Calculated properties

Al2PAs (R3m)
functional: GW (G0W0@PBE)
theoretical electronic band gap: 2.06 eV

wurtzite AlAs (P63mc), constrained to the GaAs lattice
functional: GW (G0W0@PBEsol)
theoretical electronic band gap: 2.37 eV
lab value: unstrained AlAs (F-43m): band gap = 2.16 eV (approximate)

Ru2NiGe2Si (P3m1), P = 12 GPa
functional: PBE
theoretical electronic band gap: 0.00 eV

hcp Ag, starting from hexagonal close packing
functional: PBE+D3(BJ)
theoretical electronic band gap: 0.00 eV
lab value: Ag (phase not stated): band gap = 0 eV (a metal, no gap)